DFT results

A neutral gold-on-zirconium antisite defect (Au_Zr) (11-fold site) in Bi₂AuZr₆ (#157) (supercell size: 27 atoms) was studied in HSE06, where its mean density of states in a window of roughly ±0.4 eV centred on EF equals 0.577 states/eV per atom.

The (110) surface of RhFe₂Ti (#216) (8.3-Å-thick slab) was studied in PBEsol (remark: doubtful), where its mean density of states in a window of roughly ±0.2 eV centred on EF equals 0.761 states/eV per atom, its near-EF spin polarization equals -38.22 % and its largest single-site spin moment (m_max) equals 2.882 Bohr magnetons.